Cu<sub>6</sub>O<sub>8</sub>Si (Fm-3m, #225), 6 GPa / r²SCAN / density of states N(E) averaged over approximately E<sub>F</sub> ± 0.4 eV: 0.415 states/eV per atom
AlAsB<sub>5</sub>P<sub>5</sub> (P3m1, #156), uniaxially strained by +3% along [11-20] / SCAN / density of states N(E) averaged over approximately E<sub>F</sub> ± 0.4 eV: 0.038 states/eV per atom
C4N5S3 (P-1), +2% uniaxial strain along [010], other dimensions held / r2SCAN+D3(BJ) / density of states N(E) averaged over approximately E<sub>F</sub> ± 0.4 eV: 0.184 states/eV per atom
low-temperature monoclinic BaBiO<sub>3</sub> (P2<sub>1</sub>/c, #14), +2% biaxial strain parallel to (001) / PBEsol / density of states N(E) averaged over approximately E<sub>F</sub> ± 0.4 eV: 0.091 states/eV per atom / strain energy per atom: 8.472 meV per atom / average in-plane stress (tensile positive): 4.294 GPa
FeNTi (P4/nmm, #129), parallel spins / AM05 / density of states N(E) averaged over approximately E<sub>F</sub> ± 0.4 eV: 0.655 states/eV per atom / spin polarization around the Fermi energy: 3.11 % / largest local magnetic moment (spin contribution): 2.048 Bohr magnetons
C<sub>6</sub>CrSi<sub>4</sub>Zr (Pmm2, #25), uniaxially strained by -2% along [001] / SCAN / density of states N(E) averaged over approximately E<sub>F</sub> ± 0.4 eV: 0.132 states/eV per atom / spin polarization around the Fermi energy: 61.26 % / largest local magnetic moment (spin contribution): 2.085 Bohr magnetons
Pd<sub>12</sub>TiZr<sub>3</sub> (P-3m1, #164) / PBEsol / density of states N(E) averaged over approximately E<sub>F</sub> ± 0.4 eV: 0.269 states/eV per atom
S<sub>2</sub>Ti (C2/m, #12) / LDA / density of states N(E) averaged over approximately E<sub>F</sub> ± 0.4 eV: 0.257 states/eV per atom
CrPt5P (P4/mmm), spins 120° spiral / AM05 / density of states N(E) averaged over approximately E<sub>F</sub> ± 0.4 eV: 0.804 states/eV per atom / largest local magnetic moment (spin contribution): 2.955 Bohr magnetons / relative energy (ferromagnetic start = 0): 99.13 meV per Cr atom
AlBNSb (P3m1), at 2 GPa / r²SCAN / density of states N(E) averaged over approximately E<sub>F</sub> ± 0.4 eV: 0.145 states/eV per atom
Mo2W2PdPt7 (Pmm2), +1.5% biaxial strain in the (001) plane / r²SCAN / density of states N(E) averaged over approximately E<sub>F</sub> ± 0.4 eV: 0.554 states/eV per atom / strain energy per atom: 11.91 meV per atom / average in-plane stress (tensile positive): 8.242 GPa
IrNi<sub>8</sub>Ta<sub>2</sub> (C2/m, #12), +0.75% biaxial strain parallel to (001) / HSE06 / density of states N(E) averaged over approximately E<sub>F</sub> ± 0.4 eV: 0.580 states/eV per atom